Compound; System; Functional; Remark; Result
indium zinc oxide (amorphous, 2 In per 1 Zn); "In atom (bonded to 5 O; 3.17 Å from the defect) at interstitial H (charge -1; as a hydroxyl; nearest metals Zn at 2.5 Å, In at 2.5 Å, Zn at 2.5 Å, In at 2.9 Å and Zn at 3.1 Å)"; r2SCAN; "such values missed their lab check, which had only other elements; a learned potential made the glass; it may ionize in a larger cell; metals trap two of the electrons, and in HSE06 such forms are almost never as stable as charge +1"; "quadrupole coupling C_Q of ¹¹⁵In 124 MHz; field-gradient asymmetry η 0.67"
amorphous In-Ga-Zn-O (In:Ga:Zn = 10:1:1); "In atom (bonded to 5 O; 3.16 Å from the defect) at an O vacancy holding two H (charge 0; as two H on metals; the missing O was bonded to 2 In and 1 Ga; nearest metals In at 1.8 Å, In at 2.1 Å, Ga at 2.9 Å, In at 3.2 Å and In at 3.5 Å)"; HSE06 on r2SCAN geometries; "such values missed their lab check, which had only other elements; a learned potential made the glass"; quadrupole coupling C_Q of ¹¹⁵In -232 MHz